First-principles data

Q: What does a collision-limit estimate on ωB97M-V//PBE0-D3(BJ) give for the gas-phase reaction MoFCl4 → MoFCl3 + Cl (remark: not checked against measurements)?
A: The log10 of an upper bound on the high-pressure rate constant in s⁻¹ at 200 °C is -3.7, the log10 of an upper bound on the high-pressure rate constant in s⁻¹ at 300 °C is -0.1 and the log10 of an upper bound on the high-pressure rate constant in s⁻¹ at 400 °C is 2.4.

Task: estimate the r2SCAN+rVV10 result for Si0.5Ge0.5(100)(2×1) with one H on each dimer atom and 0.8 HCl per nm² adsorbed onto it (periodic surface cell, 1.23 nm² in area) (remark: a rebuilt layer, which a real surface needn't reach; one random arrangement of the alloy).
Answer: ⟨q_Bader⟩, added Cl, CN_Si = 1 -0.79 e and average Cl-Si distance for added Cl with 1 bonded Si neighbors 2.082 angstrom

Q: What does hybrid DFT (HSE06) give for the point defect Au_Mg in magnesium oxide (MgO) (lowest-energy structure taken separately for each charge) (remark: not checked against measurements)?
A: The ε(0/-) − Ev is 3.40 eV, the pressure coefficient of the (0/-1) charge transition level with respect to the valence band edge is 28 meV/GPa and the pressure coefficient of the depth of the (0/-1) charge transition level below the conduction band edge is 36 meV/GPa.

Q: What does ωB97M(2)//PBE0-D3(BJ) give for the gas-phase reaction Ru(acac)2(cod) → Ru(acac)(cod) + acac (acac: acetylacetonato, cod: 1,5-cyclooctadiene) (remark: not checked against measurements)?
A: The BDE_298 is 315.3 kJ/mol.

Q: What does RPBE//r2SCAN+rVV10 give for TaCl5 adsorbed on bare Mo(110) surface (1.12 nm² of surface per supercell) (remark: not checked against measurements)?
A: The molecular adsorption energy (negative if bound) is -2.33 eV.

Task: estimate the r2SCAN-D4/SMD//B3LYP-D4 result for aqueous Si–H hydrolysis on silicon with HF as promoter (cluster model: SiH(SiH3)2-H) (with 3 extra explicit water molecules and 1 M etchant, via an associative route) (remark: this method missed its lab check; in ωB97M-V/SMD it lies below a neighboring minimum, so is no barrier from that side).
Answer: Gibbs energy change from the separated reactants to transition state 2 (Si–H bond scission accompanied by hydrogen transfer) at 25 °C 109.5 kJ/mol

Task: estimate the transition-state theory with Eckart tunneling on PW6B95-D3(BJ)//ωB97X-D3(BJ) result for the gas-phase reaction Hf(MeCp)2(CH3)2 + cyclo[CH2SiH2CH2SiH2] → Hf(CH2SiH2CH2SiH2CH3)(MeCp)2(CH3) (second reactant: a molecular model of a carbosilane ring of two Si; surface modeled: a low-k organosilicate) (remark: not checked against measurements; another of the model's groups binds in the highest saddle, which may lie too low).
Answer: log₁₀[k∞(100 °C)/(cm³ molec⁻¹ s⁻¹)] -36.0, log₁₀[k∞(200 °C)/(cm³ molec⁻¹ s⁻¹)] -32.1, log₁₀[k∞(300 °C)/(cm³ molec⁻¹ s⁻¹)] -29.6 and log₁₀[k∞(400 °C)/(cm³ molec⁻¹ s⁻¹)] -27.7

Q: What does HSE06 on r2SCAN geometries give for F-43m SiGe with [N_Ge] = 1.5×10²¹ cm⁻³ (6.25% of Ge sites) (ordered alloy phase, neutral dopant superlattice, r2SCAN cell parameters of the undoped host, 3m symmetry at the dopant, SOC excluded) (remark: not checked against measurements)?
A: The calculated host Eg without dopants is 1.091 eV.

Q: What does rev-vdW-DF2 + harmonic transition-state theory give for C in-diffusion at Si-terminated TaSi2(10-12) (1.0 C atoms per nm², from the lowest-energy adsorption site to the lowest-energy subsurface site at depth ≤ 2.15 Å) (remark: not checked against measurements)?
A: The common logarithm of the first-order rate constant (s⁻¹) at 200 °C is 2.1, the common logarithm of the first-order rate constant (s⁻¹) at 300 °C is 4.0 and the common logarithm of the first-order rate constant (s⁻¹) at 400 °C is 5.4.

Q: What does DFT (r2SCAN) give for an O atom (bonded to 3 Ga; 3.09 Å from the defect) at an O vacancy (charge +2; the missing O was bonded to 1 In, 1 Ga and 1 Zn; nearest metals In at 2.2 Å, Ga at 2.5 Å, Zn at 2.7 Å, Zn at 3.0 Å and Ga at 3.8 Å) in amorphous 1:3:2 indium-gallium-zinc oxide (remark: such values missed their lab check; a learned potential made the glass; includes a lasting rearrangement of the glass)?
A: The ¹⁷O QCC (C_Q) is 5.89 MHz and the η (EFG) is 0.27.

Task: estimate the hybrid DFT (HSE06) result for the point defect Si_N in h-boron nitride (chemical potentials referenced to the elemental phases) (remark: not checked against measurements).
Answer: formation energy (EF = Eg/2) 9.27 eV, q minimizing the formation energy E_f(q) at EF = Eg/2 above the VBM 0.00 e, defect formation energy at the valence band maximum (q = +3) 6.51 eV, defect formation energy at the valence band maximum (q = +1) 7.16 eV, defect formation energy at the valence band maximum (q = 0) 9.27 eV and defect formation energy at the valence band maximum (q = -1) 12.22 eV

Task: estimate the PBE0-D3(BJ) result for gaseous Ru(dmp)3 (dmp: 3-dimethylaminopropyl).
Answer: shortest Ru-C distance, centre to ligand 2.057 angstrom, longest ruthenium-carbon distance from centre to ligand 2.073 angstrom, shortest Ru-N distance, centre to ligand 2.454 angstrom, longest ruthenium-nitrogen distance from centre to ligand 2.486 angstrom, IAO atomic charge at the Ru centre 0.72 e and atoms-in-molecules (AIM) charge of the central Ru atom 0.88 e

Task: estimate the DFT (PBEsol) result for a rutile cell of 16 TiO2 formula units with 2 Ti replaced with Ga and 1 O atom removed (most stable configuration found, fully relaxed cell, monoclinic Cm, parent rutile axes with a ≤ b, monodomain, constant strain, T = 0 K) (remark: the same calculation in r2SCAN+rVV10 missed its lab check; functionals disagree on how polar it is; seems to include a switch that may be irreversible; the cell is polar, so this may be a frozen ferroelectric's response; undoped rutile TiO2 comes out much too soft).
Answer: c-axis large-signal dielectric constant κ for a ±1 MV/cm field swing 289, induced polarization at 1 MV/cm in the stiffer direction along the c axis 12.11 μC/cm2, Wst at 1 MV/cm (along c, stiffer sense) 5.24 J/cm³, P_ind (1 MV/cm, c axis, softer polarity) 38.88 μC/cm2 and U_stored (E = 1 MV/cm, E ∥ c, softer polarity) 8.41 J/cm³

Task: estimate the hybrid DFT (HSE06) result for Pt on Si's site in β-Si3N4 (space group P63/m) (net spin 0 μB at charge 0 and 1 μB at charge -1).
Answer: configuration-coordinate difference ΔQ between the q = 0 and q = -1 equilibrium geometries 3.26 amu^½ Å and maximum displacement of any atom between the q = 0 and q = -1 geometries 0.29 angstrom

Task: estimate the r2SCAN+rVV10//rev-vdW-DF2 result for the reaction cyclo[CCCHCHCH]* → CHCHCHCC* on Al-terminated RuAl(100) precovered with 5.6 Cl per nm² (slab area 1.07 × 10⁻¹⁴ cm² per cell) (remark: the same calculation in rev-vdW-DF2 missed its lab check on clean surfaces' barriers; the surface itself rearranges; the search may have missed a lower arrangement of the layer).
Answer: reverse activation barrier from the adsorbed product 1.12 eV

Task: estimate the DFT (r2SCAN) result for the point defect W_Al in monoclinic CuAl (space group C2/m, #12) (the 4i Al position whose shortest interatomic distance is 2.43 Å, to Cu, lattice parameter β = 125°).
Answer: ΔV_rel, 240-site supercell 1.4 Å3, nearest defect atom–Cu distance 2.55 angstrom, distance of the W defect atom from the centre of its site 0.12 angstrom and Bader charge on the W point-defect atom -0.56 e

Task: estimate the HSE06 on r2SCAN geometries result for a Zn atom (bonded to 3 O; to 4 O without the defect; 2.42 Å from the defect) at interstitial H (charge -1; as a hydroxyl; nearest metals Zn at 2.4 Å, Zn at 2.6 Å, Zn at 2.6 Å, Ga at 2.7 Å and In at 2.7 Å) in amorphous 1:1:4 indium-gallium-zinc oxide (remark: such values missed their lab check; a learned potential made the glass; the structure isn't a minimum in HSE06; it may ionize in a larger cell; metals trap two of the electrons, and in HSE06 such forms are almost never as stable as charge +1).
Answer: zinc-67 quadrupolar coupling C_Q 27.6 MHz

Q: What does DFT (PBEsol) give for the zinc–vacancy pair moving on the niobium sublattice in niobium (Nb) (path: the lowest for long-range travel) (remark: this method makes the host too soft in shear; an unconfirmed saddle; this method missed its lab check)?
A: The biaxial strain sensitivity of the activation energy for migration, (110) plane, tension positive, signed minimum over orientations is -52 meV/%, the strain derivative of the migration barrier for biaxial strain in the (110) plane (tensile positive), maximum over orientations is 30 meV/% and the strain coefficient of the migration energy under uniaxial tension along [100] is -7 meV/%.

Task: estimate the PBEsol (partly with r2SCAN force constants) + T-matrix and Boltzmann transport result for the point defect Be_C in 4H-silicon carbide (space group P6_3mc, #186) (polytype 4H, site C(k), defect charge +4, Be off-site after relaxation, similar to interstitial + adjacent vacancy, free-carrier scattering excluded, 1E20 defects/cm3) (remark: the same calculation in r2SCAN missed its lab check on dopants that give free carriers; the defect's scattering is probably a little low; from a small supercell, whose images affect the defect strongly).
Answer: average phonon-defect scattering rate at 2 THz due to force-constant changes only 0.36 ns⁻¹, average phonon-defect scattering rate at 3 THz due to force-constant changes only 2.7 ns⁻¹, average phonon-defect scattering rate at 4 THz due to force-constant changes only 63 ns⁻¹, average phonon-defect scattering rate at 6 THz due to force-constant changes only 210 ns⁻¹, average phonon-defect scattering rate at 8 THz due to force-constant changes only 120 ns⁻¹ and average phonon-defect scattering rate at 12 THz due to force-constant changes only 170 ns⁻¹

Task: estimate the HSE06-D3(BJ)//r2SCAN+rVV10 result for the reaction [C4H10O2Si]H* + MoCl5 → [C4H10O2Si]MoCl4* + HCl at a full inhibitor layer of butyltrihydroxysilane (bound by Si(nBu)(OH)3 + H* → SiC4H11O2* + H2O; 2.8 per nm²), less one molecule per cell, on amorphous SiO2 with 4.1 OH/nm² (1.45 nm² of surface per supercell) (remark: not checked against measurements; an unconfirmed saddle; one patch of a glass that a learned potential made; the slab has a lower form).
Answer: transition-state energy relative to the separated reactants -0.27 eV and activation barrier from the adsorbed state 1.18 eV

Task: estimate the harmonic transition-state theory on r2SCAN+rVV10//rev-vdW-DF2 result for the reaction Ta(N(CH3)2)2* + H* → Ta(N(CH3)2)* + HN(CH3)2* on N-terminated ε-TaN(10-11) (remark: the same calculation in rev-vdW-DF2 missed its lab check on barriers; the saddle is only one stage's, and another may be higher; DFT didn't follow the whole path).
Answer: log10(kf/s⁻¹) at 200 °C, per site at unit coverages -10.9, log10(kf/s⁻¹) at 300 °C, per site at unit coverages -6.8, log10(kf/s⁻¹) at 400 °C, per site at unit coverages -3.9 and log₁₀(k_−1/s⁻¹), reverse step, per site with θ = 1 for each reacting adsorbate, T = 300 °C 3.2

Task: estimate the DD-RSH-CAM result for the point defect S_O in tetragonal hafnium silicate (HfSiO4) (space group I4_1/amd, #141).
Answer: ε(4+/2+) − Ev 2.41 eV, Ec − ε(4+/2+) 6.45 eV, ε(2+/0) − Ev 2.80 eV, Ec − ε(2+/0) 6.06 eV, ε(0/2-) − Ev 7.32 eV and Ec − ε(0/2-) 1.55 eV

Q: What does CCSD(T)//ωB97X-D3(BJ) give for the gas-phase dissociative ionization e⁻ + SiH2(iBu) → SiH2 + iBu⁺ (rearranged) + 2 e⁻ (remark: not checked against measurements)?
A: The thermodynamic threshold (T = 0 K) is 9.21 eV.

Q: What does transition-state theory on optB88-vdW//r2SCAN+rVV10 give for the reaction [C4H9S]* + HfCl4 → Cl* + [C4H9S]HfCl3 at a full inhibitor layer of butanethiol (bound by BuSH → C4H9S* + ½ H2; 5.4 per nm²), less one molecule per cell, on bare Pt(111) surface (1.67 nm² slab cell, gas phase at 10 Pa) (remark: not checked against measurements; no saddle was found; the products lie above the transition state; with estimated vibrations)?
A: The decadic logarithm of the reaction probability per incident molecule at 250 °C is -6.1.